Computed values

compound; space group; functional; remark; ionic contribution to the clamped EO tensor element r41 [pm/V]; ionic contribution to the clamped EO tensor element r63 [pm/V]; ionic contribution to the clamped EO tensor element r51 [pm/V]; ionic contribution to the clamped EO tensor element r13 [pm/V]
AgInGeTe₄; I-4; r²SCAN and r²SCAN+rVV10; signs depend on the cell's orientation; -1.00; -0.33; 1.36; 0.19